DFT results

interstitial oxygen near the interface between amorphous HfO2 and the underlying amorphous InGa3Zn2O8, d = 0.1 Å from interface 2 (a-HfO2 side), Hf_1O_2 neighbour shell at q = +2, Hf_2In_1 at q = -2; HSE06 (remark: one site in one model; a metastable level; this method missed its lab check; includes rebonding); vertical transition level relative to the a-InGa3Zn2O8 valence band maximum, q = -1 → 0: 0.09 eV; energy gained by relaxing the defect in charge state 0 from the geometry of charge state -1: 2.18 eV; mass-weighted structural difference between the equilibrium geometries in charge states 0 and -1: 4.7 amu^½ Å
N_O point defect close to the interface of amorphous Al2O3 on amorphous InGa3Zn2O8, 6.3 Å from interface 1 in a-InGa3Zn2O8, coordinated by 1 Ga, 2 In and 1 Zn; HSE06 (remark: one site in one model; a metastable level; the glass itself may hold the carrier; includes a wider rearrangement of the stack; a lower state of another sort isn't counted; not converged with the cell's size; an unsure charge correction; this method missed its lab check; includes rebonding); vertical transition level relative to the a-InGa3Zn2O8 valence band maximum, q = +3 → +4: 0.55 eV; energy gained by relaxing the defect in charge state +4 from the geometry of charge state +3: 1.60 eV; mass-weighted structural difference between the equilibrium geometries in charge states +4 and +3: 21.0 amu^½ Å